First-principles data

Compound  Space group  System  Theory  Remark  Result
TiSi2  Cmcm  Ar migration by the interstitial mechanism, on the way Ar takes a site of Si and pushes that atom out, at the highest saddle for diffusion in three dimensions, Ar next to 3 Ti and 4 Si, host Si displaced off the lattice sites  r²SCAN  -  shortest Ar-Ti distance 2.22 Å; shortest Ar-Si distance 2.26 Å; distance of Ar from the nearest ideal Si site (a vacated one) 1.29 Å
a regular Si-O bond near the interface of monoclinic HfO2(001) on amorphous SiO2  -  0.6 Å into the amorphous SiO2 from interface 1, total charge 0, reaction: Si-O + HCl → Si-Cl + H-O  r2SCAN+rVV10 + transition-state theory with a kT/h prefactor  one path at one site in one model; the bonds that change differ from those named; an end point may not be fully relaxed; not checked against measurements  log10 of the zero-point-corrected forward rate per second (at 125 °C) -11.7; log10 of the zero-point-corrected forward rate per second (at 400 °C) -1.4; log10 of the zero-point-corrected reverse rate per second (at 125 °C) 6.1; log10 of the zero-point-corrected reverse rate per second (at 400 °C) 9.1
a shorted capacitor of wurtzite Al0.67Sc0.33N (0001) between Mo(110) electrodes  -  8 cation planes thick, ordered alloy with zigzag chains of the rarer cation, bcc Mo strained to fit the film, single domain, with Ti in place of the metal of the electrode's first plane at its top interface, at the top electrode  RPBE on r2SCAN+rVV10 geometries  the same calculation in r2SCAN+rVV10 missed its lab check; an interface reacted; includes any change in the interface's bonding  change in the electron barrier on polarization switching (pointing away from the electrode minus toward it) -0.31 eV
Ti2AlC  P63/mmc  Au migration by the vacancy mechanism, on Al's site, paired with a vacancy of Al  r²SCAN  not checked against measurements; activation energies built on it missed their lab check  migration barrier (within the (001) plane) 0.95 eV; top of the highest hop in which the guest moves (above the lowest guest-vacancy pair) 0.31 eV
alpha-Al₂O₃  R3̄c  iridium at an interstitial site, charge 0, spin 1/2, about C1 symmetry, nucleus: Al with 4 O at 1.76 to 2.01 Å and 1 Ir at 2.18 Å, 2.18 Å from the atom with the most spin  DD-PBE0 on HSE06 geometries  this charge is never the stable one  quadrupole coupling eQVzz/h of ²⁷Al -22.4 MHz; net spin on the atom (in its Voronoi cell) -0.020 electrons
amorphous indium gallium zinc oxide with an atomic ratio of In:Ga:Zn = 3:1:1  -  In atom (bonded to 4 O and 1 H; to 5 O without the defect; 1.99 Å from the defect) at an O vacancy holding one H (charge +1; as H on metal; the missing O was bonded to 2 In and 1 Ga; nearest metals Ga at 1.8 Å, In at 2.1 Å, In at 2.6 Å, In at 3.2 Å and In at 3.7 Å)  HSE06 on r2SCAN geometries  such values missed their lab check, which had only other elements; a learned potential made the glass  quadrupole coupling C_Q of ¹¹⁵In -318 MHz
HfO₂  Pca2₁  complex of a scandium substitutional on hafnium and a zirconium substitutional on hafnium, charge 0, spin 1/2, about C1 symmetry, nucleus: Sc with 7 O at 2.11 to 2.30 Å, part of the defect, 2.16 Å from the atom with the most spin  r2SCAN on HSE06 geometries  the electron may be partly the host's own  net spin on the atom (in its Voronoi cell) -0.012 electrons
Ta₄N₃  I4/mmm  gold substitutional on tantalum, rocksalt superstructure with ordered vacancies, minimum over the inequivalent sites  r²SCAN  not checked against measurements; the ideal crystal is unstable in this method  solution energy (against bulk Au and bulk Ta) 3.12 eV
w-AlN  -  complex of a zinc substitutional on aluminum and an aluminum vacancy, spin state with total moment 3 μB for defect charge -1 and 2 μB for defect charge -2  HISS  the spin is unsure; the pair isn't bound at some charges; such values missed their lab check  relaxation energy (charge -1, from the geometry of charge -2) 0.80 eV; Huang Rhys factor (charge -1, from the geometry of charge -2) 12; effective phonon energy (charge -1, along the -1/-2 configuration coordinate) 60 meV; relaxation energy (charge -2, from the geometry of charge -1) 0.85 eV; Huang Rhys factor (charge -2, from the geometry of charge -1) 12; effective phonon energy (charge -2, along the -1/-2 configuration coordinate) 63 meV
otherwise hydrogen-terminated Si(110) surface  -  band of the Si-H stretch of SiH bonded to Ge and two Si (one mode per cell) beside the reacting site before the step SiHCl3(g) → SiHCl2* + Cl* (at two bonded surface atoms (bare Ge and bare Ge)), cell area 1.3 nm²  GGA-PBEsol  -  mean length of the stretching bonds 1.513 Å
hexagonal La₂O₃  P3̄m1  nickel substitutional on lanthanum, charge -2, spin 1/2, about C1 symmetry, nucleus: Ni with 3 O at 1.94 to 2.10 Å and 2 La at 3.00 to 3.02 Å, part of the defect and with the most spin  r2SCAN on HSE06 geometries  transition-metal guests' couplings missed their lab check; much of the isotropic part may be the PAW potential's error; the orbital term is left out, and may be large  isotropic ⁶¹Ni hyperfine coupling a 58.9 MHz
Hf interstitial in a-Si₃N₄  -  charge state q = +3, electron chemical potential at midgap, average over the cells' most stable sites  r²SCAN  not checked against measurements; a learned potential made the glass; the guest binds to a flaw of the glass in some cells; charge or spin leaves the guest in some cells  solution energy (against bulk Hf) 1.81 eV; solution energy (against a free Hf atom) -4.55 eV
F-doped amorphous Ga-Zn-O (one F_O, Ga:Zn = 1:5)  -  site-averaged  HSE06 (relaxed in HSE06) + transition-state theory with r2SCAN prefactors  a learned potential made the glass; not checked against measurements; a lower hop is often missed; one hop doesn't show how mobile it is  log10 of the lowest-barrier hop's rate per second (charge +1, F moves to another place, at 100 °C) -5.1; log10 of the lowest-barrier hop's rate per second (charge +1, F moves to another place, at 250 °C) 0.1; log10 of the lowest-barrier hop's rate per second (charge +1, F moves to another place, at 400 °C) 3.1
the aqueous cleavage of the Si-C bond of SiF3-C2H5 (a cluster model of a low-k film, as made or after a plasma) by HF  -  3 further explicit waters, etchant at 1 mol/L, associative path  DLPNO-CCSD(T)/CBS//B3LYP-D4 plus ωB97M-V/SMD solvation  this method missed its lab check  Gibbs energy of the reactant complex relative to the separated reactants (25 °C) 33.3 kJ/mol; Gibbs energy of the first transition state relative to the separated reactants (Si-F forms and H transfer, 25 °C) 47.2 kJ/mol; Gibbs energy of the intermediate relative to the separated reactants (adduct, 25 °C) 33.1 kJ/mol; Gibbs energy of the second transition state relative to the separated reactants (Si-O forms, Si-C breaks and 2 H transfers, 25 °C) 145.7 kJ/mol; Gibbs energy of the product complex relative to the separated reactants (25 °C) -69.2 kJ/mol
first-order saddle point on the gas-phase ligand-exchange pathway from ReF₆ + BH₃ to ReHF₅ + BH₂F  -  on the doublet potential energy surface, step 2 of 2  ωB97X-D3(BJ)  -  B-F distance (bond that the reaction forms) 1.37 Å; B-F Mayer bond order (bond that the reaction forms) 0.97
amorphous Ga₂O₃  -  Ga atom (neighbours O at 1.81, 1.84, 1.84 and 1.88 Å; nearest metal Ga at 3.10 Å; 4.6 Å from the defect) at an O vacancy holding one H (charge 0; as H on metal; the missing O was bonded to 3 Ga; nearest metals Ga at 1.7 Å, Ga at 2.5 Å, Ga at 2.7 Å, Ga at 3.2 Å and Ga at 3.7 Å)  LAK on r2SCAN geometries  not checked against measurements; a learned potential made the glass; the isotropic part lacks core polarization; this form is never the stable one in HSE06  isotropic ⁶⁹Ga hyperfine coupling 57.4 MHz; principal ⁶⁹Ga hyperfine value (smallest in size) 54.6 MHz; principal ⁶⁹Ga hyperfine value (middle in size) 55.1 MHz; principal ⁶⁹Ga hyperfine value (largest in size) 62.6 MHz
zero-bias junction of FE Hf₀.₅Zr₀.₅O₂(001) (Pca2_1) with Ti-terminated TiN(111) on both sides  -  8 cation planes thick, ordered alloy, rock-salt TiN strained to fit the film, abrupt single-domain model, polarization counted from cubic fluorite, with 1 O removed for each outermost cation at its top interface, polarized toward the top interface  TASK on r2SCAN+rVV10 geometries  the same calculation in HSE06 missed its lab check; a band edge is near the Fermi level in r2SCAN+rVV10, so carriers may spill into the film; electrons in the film probably pin an interface's barrier  electron barrier (interface that the polarization points toward) -0.05 eV
AlRu  Pm3̄m  adsorbed O* on the (110) facet, stepped (5 4 1̄) surface, unreconstructed, step direction [11̄1], 10.9 Å terrace width, O midway across the terrace with 10.3 Å of step per O, bonded to 2 Al and 2 Ru on the terrace  GGA-PBEsol  -  height above the unrelaxed terrace 1.01 Å; shortest O-Al distance 1.84 Å
amorphous indium gallium zinc oxide with an atomic ratio of In:Ga:Zn = 2:3:1  -  O atom (bonded to 2 In, 1 Ga and 1 Zn; 2.76 Å from the defect) at an O vacancy holding two H (charge 0; as two H on metals; the missing O was bonded to 1 In and 2 Ga; nearest metals Ga at 2.0 Å, In at 2.1 Å, Ga at 2.5 Å, In at 3.0 Å and Ga at 3.4 Å)  r²SCAN  such values missed their lab check; a learned potential made the glass  quadrupole coupling C_Q of ¹⁷O 4.81 MHz; field-gradient asymmetry η 0.25
ZrSiO4  I41/amd  Y on Zr's site next to a vacancy of O, charge 0, spin 1/2, about Cs symmetry, nucleus: O with 1 Si at 1.62 Å, 1 Zr at 2.12 Å and 1 Y at 2.34 Å, 3.53 Å from the atom with the most spin, mean of 2 alike  DD-PBE0 on HSE06 geometries  this charge is never the stable one  isotropic ¹⁷O hyperfine coupling a -4.03 MHz; axial ¹⁷O hyperfine coupling b (A∥ = a + 2b) -1.78 MHz; quadrupole coupling eQVzz/h of ¹⁷O -3.19 MHz; net spin on the atom (in its Voronoi cell) 0.018 electrons
rhombohedral TiBaO₃  -  manganese substitutional on titanium  r2SCAN with HSE06 band edges  less sure for a partly filled d or f shell; a charge may not be stable; the host's gap is unsure; this method missed its lab check  transition level above valence band (+2/+1) 0.71 eV; transition level below conduction band (+2/+1) 3.25 eV; transition level above valence band (+1/0) 0.83 eV; transition level below conduction band (+1/0) 3.13 eV; transition level above valence band (0/-1) 2.28 eV; transition level below conduction band (0/-1) 1.68 eV
amorphous SiOₓ with x = 1.5 (modelled as Si44O66)  -  reaction Si-O + H2 → Si-H + H-O of one molecule with one Si-O bond, at one 1.6 Å bond picked as typical, with the attacked Si bonded to 4 O, and the leaving O to 2 Si at an angle of 156° to the bond, in the product  r2SCAN+rVV10  the glass is a bond-switching model; the attacked bond doesn't fully break  distance from the attacked Si to the leaving O 2.00 Å; distance from the attacked Si to the molecule's attacking H 1.48 Å; distance from the molecule's attacking H to the transferred H 3.11 Å; distance from the leaving O to the transferred H 0.99 Å
amorphous InGaZnO4  -  O atom (bonded to 1 In, 1 Ga and 1 Zn; 2.56 Å from the defect) at an O vacancy holding one H (charge -1; as H on metal; the missing O was bonded to 2 Ga and 1 Zn; nearest metals Ga at 1.4 Å, Zn at 1.9 Å, Ga at 2.3 Å, Ga at 3.0 Å and Zn at 3.4 Å)  r²SCAN  not checked against measurements; a learned potential made the glass; it may ionize in a larger cell; metals trap two of the electrons, and in HSE06 such forms are almost never as stable as charge +1; without the cell's charged background, about 0.2 eV higher per unit of positive charge; with the core hole its sign may differ  initial-state O 1s binding-energy shift (relative to its element's mean in the defect-free film) -0.41 eV; initial-state O 1s binding-energy shift (relative to the same atom without the defect) -0.24 eV
reaction Sc(cyclo[CCHCHCHCH])CpCl* → ScCpCl* + cyclo[CCHCHCHCH]* on Sc/Si-terminated ScSi(010) (axes c < a < b)  -  -  harmonic transition-state theory on rev-vdW-DF2  this method missed its lab check on barriers; the saddle has no imaginary mode on a rigid slab; DFT didn't follow the whole path  log10 of the forward rate constant in s⁻¹ (200 °C) 0.2; log10 of the forward rate constant in s⁻¹ (300 °C) 2.5; log10 of the forward rate constant in s⁻¹ (400 °C) 4.1; log10 of the backward rate constant in s⁻¹ (300 °C, per site at unit coverages) 10.3